Simulation summary

1. MgZnO2 (space group Pmn2_1, orthorhombic): rigid-ion Morse (force field) lowest ω_opt(Γ) (< 0 if imaginary) 71.68 cm^-1
2. SrHfSb2Te2 (space group P4mm, tetragonal), -2.25% biaxial strain in the (100) plane: PBE lowest ω_opt(Γ) (< 0 if imaginary) 37.41 cm^-1